First-principles data

compound & space group & method & result \\
\hline
niobium digermanide (NbGe$_2$) & I4/mmm, No. 139 & DFT-r2SCAN & average QTAIM charge of Nb 0.96 e; average QTAIM charge of Ge -0.48 e \\
PdPtSe$_2$ & P$\bar{4}$m2, No. 115 & DFT-r2SCAN & average QTAIM charge of Pd 0.21 e; average QTAIM charge of Pt 0.07 e; average QTAIM charge of Se -0.14 e \\
LiAg$_4$F$_7$ & P1, No. 1 & DFT-r2SCAN & average QTAIM charge of Li 0.92 e; average QTAIM charge of Ag 1.01 e; average QTAIM charge of F -0.71 e \\
FeSb$_3$(PO$_4$)$_6$ & R3, No. 146 & r2SCAN+U & average QTAIM charge of Fe 2.13 e; average QTAIM charge of Sb 3.29 e; average QTAIM charge of P 3.91 e; average QTAIM charge of O -1.48 e \\